Computed values

BaCO3 in R3m, +4.5% uniaxial strain along [0001], other dimensions held by PBE -> E(ε) − E(0) 3.778 meV atom⁻¹, stress along the uniaxial loading direction (positive for tension) 1.720 GPa